DFT results

## BaCuO$_{4}$ in #2
r2SCAN meta-GGA results
Cu NQCC (absolute value): 51.5 MHz
max. NQR freq. (Cu): 28.5 MHz

## Rh$_{2}$PdSn$_{4}$ intermetallic in #166
r2SCAN meta-GGA results
shear modulus μ: 41.1 GPa
Young's modulus of elasticity: 111 GPa
lateral contraction ratio ν: 0.35
crystal density: 9.17 g cm⁻³
B: 122 GPa
universal anisotropy factor A$_{U}$: 1.1

## NiPd4Zn5 in P4/mmm
r2SCAN meta-GGA results
resistivity–mean free path product along the worst axis: 18.3 ×10⁻¹⁶ Ω m²

## silver gold selenide (AgAuSe$_{4}$) in #13
r2SCAN meta-GGA results
stiffness matrix element C$_{11}$: 69.6 GPa
stiffness matrix element C$_{12}$: 28.2 GPa
stiffness matrix element C$_{13}$: 30.2 GPa
stiffness matrix element C$_{22}$: 38.8 GPa
stiffness matrix element C$_{23}$: 24.7 GPa
stiffness matrix element C$_{33}$: 83.3 GPa

## lanthanum palladium antimonide (LaPd$_{4}$Sb$_{2}$) in #136
r2SCAN meta-GGA results
ε$_{2}$^inter(3 eV): 9.6
ε$_{2}$^inter(5 eV): 6.7

## scandium molybdenum antimonide (Sc$_{6}$MoSb$_{2}$) in #189
r2SCAN meta-GGA results
V/N: 22.8 A^3/atom

## ZrHfAs$_{2}$S$_{2}$ in #44
r2SCAN meta-GGA results
density of states at the Fermi level with spin-orbit coupling: 0.17 per eV per atom

## SrNiBi$_{3}$ intermetallic in #31
r2SCAN+rVV10 results
lightness (L*): 80
CIE 1976 a* coordinate: 1
b* value: 1
C* value in CIELAB color space: 2

## TiVWCr in F-43m
r2SCAN meta-GGA results
logarithmic derivative of the magnetic moment with respect to volume: 5.02
B: 182 GPa

## FePt$_{3}$Cu intermetallic in #15
r2SCAN meta-GGA results
Bader partial charge averaged over Fe sites: 0.95 e
Bader partial charge averaged over Pt sites: -0.44 e
Bader partial charge averaged over Cu sites: 0.36 e

## Y3Rh2Au in P4/mmm
r2SCAN meta-GGA results
number of electrons in occupied 4d states per Y atom: 2.0
centre of gravity of the occupied Y 4d states with respect to the Fermi energy: -2.52 eV
number of electrons in occupied 4d states per Rh atom: 8.4
centre of gravity of the occupied Rh 4d states with respect to the Fermi energy: -2.49 eV
number of electrons in occupied 5d states per Au atom: 9.6
centre of gravity of the occupied Au 5d states with respect to the Fermi energy: -5.06 eV

## europium indium arsenide (EuIn$_{2}$As$_{2}$) in #194
r2SCAN+rVV10 results
average Bader volume per Eu atom: 20.7 Å3
average Bader volume per In atom: 26.4 Å3
average Bader volume per As atom: 31.6 Å3

## Fr2CdBr2Cl2 in I4/mmm
HSE06 hybrid DFT results
calculated band gap: 4.00 eV

## HfNi$_{4}$Au intermetallic in #216
r2SCAN meta-GGA results
bulk modulus K: 211 GPa

## hafnium cobalt rhodium antimonide (Hf$_{2}$CoRhSb$_{2}$) in #6
r2SCAN meta-GGA results
formation energy from the elements: -0.86 eV atom⁻¹

## La3Cu11 in Immm
r2SCAN meta-GGA results
spectral reflectance R(λ) at 450 nm: 52 %
spectral reflectance R(λ) at 550 nm: 54 %
spectral reflectance R(λ) at 633 nm: 62 %
spectral reflectance R(λ) at 650 nm: 63 %